DFT results

With DFT (PBE), we obtain for a (100) film of PdNiGe2 (about 9 Å thick (on the ordered crystal's own axes), with Ir for the outermost Ni) a work function of 4.60 eV.